Calculated properties

Task: estimate the r2SCAN result for nitrogen trapped by the carbon vacancy in C1 Ti1 (Fm-3m) (N adjacent to 6 Ti).
Answer: N vibrational energy ħω (lowest of three modes, frozen host lattice) 64 meV, second-lowest of the three local vibrational mode energies of N (host atoms fixed) 64 meV and highest of the three localised-mode energies of nitrogen (frozen host) 64 meV

Task: estimate the r2SCAN result for N trapped at a vacancy of Si in Ti5Si3 (P63/mcm) (N next to 4 Ti).
Answer: N vibrational energy ħω (lowest of three modes, frozen host lattice) 22 meV, second-lowest of the three local vibrational mode energies of N (host atoms fixed) 38 meV and highest of the three localised-mode energies of nitrogen (frozen host) 49 meV